Simulation summary

compound, symmetry, functional, result, experimental value
MnHf2TaN5, P-1, r2SCAN, density 9.72 g/cm³; energy above competing phases 37 meV/atom, -
Ni3TiO5, P-1, r²SCAN+U, density 5.70 g/cm³; energy above competing phases 65 meV/atom, -
CoPb, Immm, r2SCAN, density 10.55 g/cm³; energy above competing phases 145 meV/atom; cohesive energy 3.63 eV/atom; states at Fermi level 0.63 per eV per atom, -
MnFeHfN3, I4/mmm, r2SCAN, density 8.34 g/cm³; energy above competing phases 258 meV/atom; cohesive energy 5.47 eV/atom; states at Fermi level 0.27 per eV per atom, -
TiPtCu2, Pm, r2SCAN, density 11.39 g/cm³; cohesive energy 5.05 eV/atom; states at Fermi level 0.299 per eV per atom, -
Cd2Sc2O5, Cmcm, r2SCAN, density 5.99 g/cm³; energy above competing phases 64 meV/atom; cohesive energy 5.35 eV/atom, -
MnTcO4, I41md, r2SCAN, density 5.92 g/cm³; energy above competing phases 10 meV/atom; states at Fermi level 0.28 per eV per atom, -
MnFeN2, I-42d, PBEsol, density 6.29 g/cm³; energy above competing phases 2 meV/atom; states at Fermi level 0.70 per eV per atom, -
PbTiO2, P2/m, r²SCAN+U+rVV10, density 7.74 g/cm³; energy above competing phases 66 meV/atom; states at Fermi level 0.26 per eV per atom, -
zinc-blende InN, -, r2SCAN, density 6.85 g/cm³; cohesive energy 3.68 eV/atom; states at Fermi level 0.002 per eV per atom, "density 6.97 g/cm³ (cubic, X-ray); InN (P63mc): cohesive energy 3.86 eV per atom (heats of formation)"
CuPdTe3, P-3m1, r²SCAN+rVV10, density 7.54 g/cm³; energy above competing phases 17 meV/atom; cohesive energy 3.44 eV/atom; states at Fermi level 0.44 per eV per atom, -
CoZrRuO6, P21/c, r²SCAN+U, density 6.11 g/cm³; energy above competing phases 96 meV/atom, -
GeSi2P4, P-42m, r²SCAN+rVV10, density 3.14 g/cm³; energy above competing phases 55 meV/atom; cohesive energy 4.08 eV/atom; states at Fermi level 0.01 per eV per atom, -
graphitic ZnO, -, r2SCAN, density 5.97 g/cm³; cohesive energy 3.73 eV/atom, "ZnO (P63mc): cohesive energy 728.18 kJ/mol (standard enthalpy of atomisation at 298 K); ZnO (zincite, P63mc): density 5.7 g/cm³"
LaPtSb, F-43m, r2SCAN, density 9.47 g/cm³; energy above competing phases 43 meV/atom; cohesive energy 5.35 eV/atom, -
BaSb2, P21/m, r²SCAN+rVV10, density 5.96 g/cm³; energy above competing phases -8 meV/atom; cohesive energy 3.49 eV/atom; states at Fermi level 0.08 per eV per atom, -
CuGa2RhS5, Pm, r²SCAN+rVV10, density 4.62 g/cm³; energy above competing phases 24 meV/atom; cohesive energy 4.19 eV/atom, -
GeV2S5, R-3m, r²SCAN+rVV10, density 3.75 g/cm³; energy above competing phases 143 meV/atom; cohesive energy 4.46 eV/atom, -
Co2VO5, C2/m, r²SCAN+U, density 4.14 g/cm³; energy above competing phases 82 meV/atom, -
HgPd3Te4, P-3m1, r²SCAN+rVV10, density 8.93 g/cm³; energy above competing phases 89 meV/atom; cohesive energy 3.27 eV/atom; states at Fermi level 0.52 per eV per atom, -
GeSb4Se4, R-3m, r²SCAN+rVV10, density 5.75 g/cm³; energy above competing phases 42 meV/atom; cohesive energy 3.07 eV/atom; states at Fermi level 0.00 per eV per atom, -
ZnSnSiO5, P-1, r²SCAN+rVV10, density 5.41 g/cm³; energy above competing phases 88 meV/atom; cohesive energy 5.25 eV/atom, -
La4NiSb5, P21/c, r²SCAN+rVV10, density 6.63 g/cm³; energy above competing phases 35 meV/atom; cohesive energy 4.82 eV/atom; states at Fermi level 0.22 per eV per atom, -
Ga2SnO3, P-1, r²SCAN+rVV10, density 6.38 g/cm³; energy above competing phases 53 meV/atom; cohesive energy 4.75 eV/atom; states at Fermi level 0.08 per eV per atom, -